Computed values

Q: What does rMS-RPBEl give for AgAlHfPd (space group F4̄3m) (at the lattice parameters of HfPdAgIn)?
A: The density of states within about 0.2 eV of the Fermi level is 0.421 states/eV per atom and the mean Fermi velocity is 5.295 10⁵ m/s.

Task: estimate the LDA result for CoNb₃ (space group Pm3̄n) (at the lattice parameters of Nb₃Rh).
Answer: density of states within about 0.2 eV of the Fermi level 0.916 states/eV per atom and largest spin moment on one atom 0.000 μB

Q: What does rev-vdW-DF2 give for ScHfSnN (space group P-3m1)?
A: The density of states within about 0.2 eV of the Fermi level is 0.325 states/eV per atom.

Q: What does optB88-vdW give for NbSi₂Ti (space group Amm2)?
A: The density of states within about 0.2 eV of the Fermi level is 0.644 states/eV per atom and the mean Fermi velocity is 3.640 10⁵ m/s.

Q: What does HSE06 give for In₂MnSc₃ (space group P4/mmm)?
A: The density of states within about 0.2 eV of the Fermi level is 0.516 states/eV per atom and the largest spin moment on one atom is 4.426 μB.

Task: estimate the PBEsol result for Al₄Ir₅Ta (space group P4/mmm).
Answer: density of states within about 0.2 eV of the Fermi level 0.192 states/eV per atom, shear modulus (Hill average) 140.5 GPa, Young's modulus (Hill average) 357.1 GPa, elastic constant C11 457.0 GPa, elastic constant C12 150.1 GPa and elastic constant C13 180.1 GPa

Q: What does HSE06 give for GaInN₂Sc₄ (space group P6̄m2)?
A: The density of states within about 0.2 eV of the Fermi level is 0.411 states/eV per atom.

Task: estimate the PBEsol result for TaPd2 (space group Cmcm) (-0.8% biaxial strain in the (001) plane).
Answer: density of states within about 0.2 eV of the Fermi level 0.513 states/eV per atom, energy relative to the unstrained cell 2.936 meV/atom and mean in-plane stress, positive in tension -3.567 GPa